Fe2Ce5B6 (space group R-3m) was studied in r2SCAN meta-GGA, where its imaginary part of the interband dielectric function at 3 eV equals 19 and its imaginary part of the interband dielectric function at 5 eV equals 7.8. Within r2SCAN meta-GGA, Sc3WB7 (space group Cmcm) is found to have an imaginary part of the interband dielectric function at 3 eV of 14 and an imaginary part of the interband dielectric function at 5 eV of 8.5. NbBS (space group P-3m1) was studied in r2SCAN+rVV10, where its imaginary part of the interband dielectric function at 0.5 eV equals 29, its imaginary part of the interband dielectric function at 0.75 eV equals 31, its imaginary part of the interband dielectric function at 1 eV equals 18, its imaginary part of the interband dielectric function at 1.25 eV equals 8.8, its imaginary part of the interband dielectric function at 1.5 eV equals 8.1 and its imaginary part of the interband dielectric function at 2 eV equals 10. Within r2SCAN meta-GGA, HfRh4Zn2Ge (space group P4/mmm) is found to have an imaginary part of the interband dielectric function at 3 eV of 17 and an imaginary part of the interband dielectric function at 5 eV of 11.